First-principles data

| Formula | System | Method | Remark | Hf 4f7/2 core-level shift with respect to the substrate line [eV] | ΔBE_initial(Hf 4f7/2) vs. substrate peak [eV] | Final-state contribution to the Hf 4f7/2 core-level shift relative to the substrate peak [eV] |
|---|---|---|---|---|---|---|
| amorphous HfO2 with a surface fluorine density of 6.7 nm⁻² | surface Hf atom (bonded to 4 O and 2 F, and to F of the adsorbate; 3.2 Å below the adsorbate-free surface's top heavy atom) beside intact adsorbed SiF4, at a coverage of 0.84/nm² | r²SCAN ΔSCF on r²SCAN+rVV10 geometries | its lab check passed, but had no case like this; one small patch, and a learned potential made the glass; the surface is metastable, as it has a lower form; a bond of the surface opens; less sure for a transition metal in a compound | 1.01 | 0.78 | 0.23 |